Simulation summary

Q: What does DFT-HSE06 give for the (B<sub>Si</sub> + O<sub>N</sub>) complex in β-Si<sub>3</sub>N<sub>4</sub> in P6<sub>3</sub>/m, no. 176 (3-fold Si-coordinated N site, mean distance 1.74 Å, total magnetic moment 1 μB for q = -1 and 0 μB for q = -2, metastable configuration for q = -2) (remark: one charge is never the lowest (negative U); the pair isn't bound at some charges)?
A: The transition level above valence band (-1/-2) is 5.24 eV and the transition level below conduction band (-1/-2) is 0.53 eV.

Q: What does G0W0@r²SCAN + r²SCAN relaxation energies give for the B<sub>i</sub> defect in ZrSiO<sub>4</sub> in I4<sub>1</sub>/amd, no. 141 (remark: a lower state may be missing; a charge may not be stable; the host's gap may be too narrow; not converged with the cell's size; not checked against measurements)?
A: The transition level above valence band (-1/-2) is 6.20 eV and the transition level above valence band (-2/-3) is 5.93 eV.

Q: What does DD-r²SCAN give for the Tc<sub>Al</sub> defect in 2H-AlN (total magnetic moment 1 μB for q = +1 and 0 μB for q = 0)?
A: The transition level above valence band (+1/0) is 3.36 eV and the transition level below conduction band (+1/0) is 3.29 eV.

Task: estimate the DD-r²SCAN result for La on Hf's site next to Zr on Hf's site in monoclinic HfO2 in P21/c (net spin 1 μB at charge 0 and 0 μB at charge -1).
Answer: transition level above valence band (0/-1) 1.20 eV and transition level below conduction band (0/-1) 5.38 eV

Q: What does G0W0@r²SCAN + r²SCAN+rVV10 relaxation energies give for the B<sub>i</sub> defect in CdMg<sub>3</sub>Te<sub>4</sub> in P-43m, no. 215 (alloy with an ordered atomic arrangement) (remark: a lower state may be missing; spin-orbit coupling matters here, and is left out; an unsure finite-size correction; the host's gap may be too narrow; not converged with the cell's size; not checked against measurements)?
A: The transition level above valence band (+3/+1) is 1.09 eV.

Q: What does DD-RSH-CAM give for the Au<sub>i</sub> defect in sphalerite ZnSe (remark: a lower state may be missing; spin-orbit coupling matters here, and is left out; less sure for a partly filled d or f shell; a charge may not be stable; this method missed its lab check)?
A: The transition level above valence band (+1/0) is 2.91 eV, the transition level below conduction band (+1/0) is 0.17 eV, the transition level above valence band (0/-1) is 2.94 eV and the transition level below conduction band (0/-1) is 0.14 eV.

Q: What does DFT-HSE06 give for the Ta<sub>Ge</sub> defect in Ge<sub>4</sub>SeS<sub>3</sub> in P-1, no. 2 (chemically ordered alloy, 2i site, 3 S neighbors, mean bond length 2.44 Å) (remark: spin-orbit coupling matters here, and is left out; less sure for a partly filled d or f shell)?
A: The transition level above valence band (+2/+1) is 0.36 eV, the transition level below conduction band (+2/+1) is 1.27 eV, the transition level above valence band (+1/0) is 0.74 eV, the transition level below conduction band (+1/0) is 0.89 eV, the transition level above valence band (0/-1) is 1.16 eV and the transition level below conduction band (0/-1) is 0.48 eV.

Task: estimate the DD-RSH-CAM result for Bi on Mo's site in 2H-MoSe2 in P63/mmc (remark: spin-orbit coupling matters here, and is left out; a charge may not be stable; this method missed its lab check).
Answer: transition level above valence band (+1/0) 0.05 eV and transition level below conduction band (+1/0) 1.34 eV